Within PET-OMAD-S+D3(BJ) (machine-learned potential), TiS2Br2 in C2/m is found to have a lowest optical phonon at the zone centre (negative if imaginary) of 73.60 cm⁻¹.